First-principles data

cubic tantalum monocarbide, Rh incorporated on the Ta sublattice, 1-in-16 replacement; DFT (PBEsol); density of states within about 0.4 eV of the Fermi level: 0.364 states/eV per atom
MgInCl3 (Pm-3m), Br incorporated on the Cl sublattice, 1-in-24 replacement; r2SCAN+rVV10 (remark: doubtful: the cell's symmetry or starting geometry may have kept it from a lower structure); substitution energy: 0.5 eV